Q: What does GW (G0W0 from PBE) give for In2AlGaN4 (P3m1) (+1.6% uniaxial strain along [11-20])?
A: The calculated energy band gap is 1.31 eV.

Q: What does r²SCAN give for NiCoSi4 (C2/m, No. 12) ((001) biaxial strain, ε∥ = -2.4%, ε⊥ = 0)?
A: The calculated energy band gap is 0.00 eV.

Task: estimate the vdW-DF result for PtOS (P3m1).
Answer: calculated energy band gap 0.65 eV

Q: What does HSE06+D3(BJ) give for Zn3MgS2Se2 (Pm, No. 6) (sheared by +2.4% between the [001] and [100] axes)?
A: The calculated energy band gap is 2.71 eV.